DFT results

Task: estimate the rev-vdW-DF2 result for the elementary step CH$_2$C(O)CHCHCH* + * → CH$_2$C(O)CHCCH* + H* on Mo(110).
Answer: transition-state C–H bond length for the bond being broken 1.43 Å, rigid-slab imaginary frequency at the first-order saddle point, given as a positive number 801 cm⁻¹, q$_{Bader}$(ads) at the TS -2.02 e and ZPVE correction to the forward barrier height -0.14 eV

Task: estimate the rev-vdW-DF2 result for the reaction CHCHCH* → CHCHC* + H* on Si-terminated C54-TiSi2(111).
Answer: transition-state C–H bond length for the bond being broken 1.52 Å, rigid-slab imaginary frequency at the first-order saddle point, given as a positive number 1010 cm⁻¹, q$_{Bader}$(ads) at the TS -2.33 e and ZPVE correction to the forward barrier height -0.19 eV

Q: What does rev-vdW-DF2 give for the reaction RuCp2* + O* → Ru(cyclo[CCHCHCHCH])(Cp)* + OH* on Ru(10-11)?
A: The transition-state C–H bond length for the bond being broken is 1.44 Å, the H–O distance in the transition state, forming bond is 1.28 Å, the rigid-slab imaginary frequency at the first-order saddle point, given as a positive number is 1514 cm⁻¹, the q$_{Bader}$(ads) at the TS is -0.87 e and the ZPVE correction to the forward barrier height is -0.17 eV.

Q: What does rev-vdW-DF2 give for the reaction Ni(tmeda)* + O* → Ni(CH3N(CH3)CH2CHN(CH3)CH3)* + OH* on Ni(111) (tmeda: tetramethylethylenediamine)?
A: The transition-state C–H bond length for the bond being broken is 1.60 Å, the H–O distance in the transition state, forming bond is 1.16 Å, the rigid-slab imaginary frequency at the first-order saddle point, given as a positive number is 1119 cm⁻¹, the q$_{Bader}$(ads) at the TS is -0.27 e and the ZPVE correction to the forward barrier height is -0.20 eV.

Task: estimate the rev-vdW-DF2 result for the reaction CHCHCHCCHCHC* → CCHCHCCHCHC* + H* on Rh(211).
Answer: transition-state C–H bond length for the bond being broken 1.50 Å, rigid-slab imaginary frequency at the first-order saddle point, given as a positive number 701 cm⁻¹, q$_{Bader}$(ads) at the TS -0.89 e and ZPVE correction to the forward barrier height -0.10 eV

Task: estimate the rev-vdW-DF2 result for the reaction Ir(acac)3* → Ir(CH3C(O)CC(CH3)O)(acac)2* + H* on Ir(111) precovered with 3.7 NH per nm² (1.61 nm² cell, acac: acetylacetonate) (remark: the layer rearranges into a higher form than its reference, and a lower one may exist; the search may have missed a lower arrangement of the layer).
Answer: transition-state C–H bond length for the bond being broken 1.49 Å, rigid-slab imaginary frequency at the first-order saddle point, given as a positive number 785 cm⁻¹, q$_{Bader}$(ads) at the TS -0.76 e and ZPVE correction to the forward barrier height -0.20 eV

Task: estimate the rev-vdW-DF2 result for CH$_3$CHCH$_2$(a) → CH$_3$CHCH(a) + H(a) on the Si-terminated (111) face of NiSi$_2$.
Answer: transition-state C–H bond length for the bond being broken 1.70 Å, rigid-slab imaginary frequency at the first-order saddle point, given as a positive number 623 cm⁻¹, q$_{Bader}$(ads) at the TS -1.56 e and ZPVE correction to the forward barrier height -0.18 eV

Q: What does rev-vdW-DF2 give for the reaction (CH3)3CNH2* → CH3C(CH2)(CH3)NH2* + H* on Mo/N-terminated β-Mo2N(001)?
A: The transition-state C–H bond length for the bond being broken is 1.53 Å, the rigid-slab imaginary frequency at the first-order saddle point, given as a positive number is 1020 cm⁻¹, the q$_{Bader}$(ads) at the TS is -0.32 e and the ZPVE correction to the forward barrier height is -0.15 eV.

Task: estimate the rev-vdW-DF2 result for the elementary step CH$_4$* + * → CH$_3$* + H* on Co(0001).
Answer: transition-state C–H bond length for the bond being broken 1.57 Å, rigid-slab imaginary frequency at the first-order saddle point, given as a positive number 927 cm⁻¹, q$_{Bader}$(ads) at the TS -0.21 e and ZPVE correction to the forward barrier height -0.14 eV

Task: estimate the rev-vdW-DF2 result for the decomposition of adsorbed cyclo[C(CH)CCHCHCH] to adsorbed cyclo[C(CH)CCCHCH] and adsorbed H on Si-terminated PtSi(011) (cell axes b < a < c).
Answer: transition-state C–H bond length for the bond being broken 1.67 Å, rigid-slab imaginary frequency at the first-order saddle point, given as a positive number 1094 cm⁻¹, q$_{Bader}$(ads) at the TS -1.47 e and ZPVE correction to the forward barrier height -0.22 eV

Task: estimate the rev-vdW-DF2 result for the reaction CHCO* → CCO* + H* on Cu(111).
Answer: transition-state C–H bond length for the bond being broken 1.68 Å, rigid-slab imaginary frequency at the first-order saddle point, given as a positive number 644 cm⁻¹, q$_{Bader}$(ads) at the TS -0.64 e and ZPVE correction to the forward barrier height -0.17 eV

Q: What does rev-vdW-DF2 give for the reaction Ni(Me-amd)* → Ni(CH3NC(CH3)NCH2)* + H* on Ni/Si-terminated NiSi(111) (Me-amd: N,N'-dimethylacetamidinate) (remark: the barrier may be too low, as DFT didn't follow the whole path)?
A: The transition-state C–H bond length for the bond being broken is 1.69 Å, the rigid-slab imaginary frequency at the first-order saddle point, given as a positive number is 849 cm⁻¹, the q$_{Bader}$(ads) at the TS is -0.72 e and the ZPVE correction to the forward barrier height is -0.16 eV.